First-principles data

r²SCAN run on La2CoP (space group Amm2) finished: unscreened intraband plasma energy = 2.35 eV, smallest eigenvalue of the unscreened plasma frequency tensor = 1.44 eV, first (lowest) plasmon energy = 13.31 eV, α_s (opaque sample) = 49 %, visible transmittance T_vis at a film thickness of 10 nm = 33 %, width of the photon-energy range with hyperbolic dispersion = 0.00 eV
r²SCAN run on Rh2IrS6 (space group C2/m, monoclinic) finished: unscreened intraband plasma energy = 1.76 eV, smallest eigenvalue of the unscreened plasma frequency tensor = 1.33 eV, first (lowest) plasmon energy = 22.86 eV, interband transition threshold = 0.38 eV, α_s (opaque sample) = 55 %, visible transmittance T_vis at a film thickness of 10 nm = 22 %